| Formula | Space group | Case | Method | Remark | Result |
|---|---|---|---|---|---|
| CuAu-I ordered In<sub>0.5</sub>Ga<sub>0.5</sub>As | - | gallium-site scandium (Sc<sub>Ga</sub>), In and Ga in alternate (001) planes (the real alloy is mostly random), charge 0, atom: As with 1 Ga at 2.45 Å, 1 Sc at 2.62 Å and 2 In at 2.62 Å, 2.6 Å from the defect | HSE06 ΔSCF on r2SCAN geometries | such values missed their lab check; one k-point can split like atoms by about 0.3 eV | As 3d BE shift vs. pristine crystal -0.27 eV |
| epitaxial Al<sub>0.25</sub>Ga<sub>0.75</sub>As on GaAs(001) with no misfit strain relaxation | - | As atom (bonded to 1 Al at 2.43 Å and 3 Ga at 2.45 to 2.48 Å; 4.1 Å from the defect's centre; 4.9 Å into the Al0.25Ga0.75As from the interface) at Ga on As's site (charge -1; spin moment 1 μB; 4.9 Å into the Al0.25Ga0.75As from the interface) in a stack | PBEsol ΔSCF on HSE06 geometries | atoms' shifts narrowly missed their lab check; one small model of the interface; the alloy is an ordered stand-in; the mean of any spin-split line; not converged with the cell's size | ΔE<sub>B</sub>(As 3d) relative to the same atom in the defect-free system -0.31 eV |
| Al<sub>2</sub>O<sub>3</sub> on the As-terminated (001) face of In<sub>0.5</sub>Ga<sub>0.5</sub>As | - | As atom (bonded to 1 Ga at 2.42 Å, 1 Al at 2.57 Å and 1 In at 2.69 Å; 4.2 Å from the defect's centre; 0.6 Å into the In0.5Ga0.5As from the interface) at an As dangling bond (backed by one As, one Ga and one In) with O in place of the As (charge -2; 1.6 Å into the In0.5Ga0.5As from the interface) in a stack | r2SCAN ΔSCF on HSE06 geometries | atoms' shifts narrowly missed their lab check; one small model of the interface; the alloy is an ordered stand-in; includes a wider rearrangement of the stack | E<sub>B</sub>(As 3d) − ⟨E<sub>B</sub>⟩(As 3d inside defect-free In<sub>0.5</sub>Ga<sub>0.5</sub>As) -0.99 eV |
| diamond-cubic germanium | - | arsenic–vacancy pair (V<sub>Ge</sub>–As<sub>Ge</sub>), at the measured lattice, charge -1, atom: As with 3 Ge at 2.48 Å, part of the defect | HSE06 ΔSCF on r2SCAN geometries | such values missed their lab check; the ground state's spin is unsure; one k-point can split like atoms by about 0.3 eV | ΔE<sub>B</sub>(As 3d) relative to As_Ge (q = +1) -1.14 eV |
| zinc-blende gallium arsenide | - | hydrogen–tellurium complex (H<sub>i</sub>–Te<sub>As</sub>), charge 0, atom: As with 4 Ga at 2.43 to 2.46 Å, 3.0 Å from the defect | r2SCAN ΔSCF | such values missed their lab check; one k-point can split like atoms by about 0.3 eV | As 3d BE shift vs. pristine crystal -0.15 eV; initial-state contribution to the As 3d core-level shift relative to the perfect crystal -0.15 eV; final-state term of the As 3d CLS (referenced to the defect-free bulk) 0.00 eV |
| wurtzite GaN | P63mc | As on N's site next to Li on Ga's site, charge -2, atom: As with 1 Li at 2.26 Å and 3 Ga at 2.26 Å, part of the defect | r2SCAN ΔSCF | such values missed their lab check | ΔE<sub>B</sub>(As 3d) relative to As_Ga (q = +2) -6.47 eV; As 3d initial-state CLS vs. As_Ga (q = +2) -6.53 eV; core-hole screening contribution to the As 3d binding-energy shift with respect to substitutional As_Ga with charge +2 0.06 eV |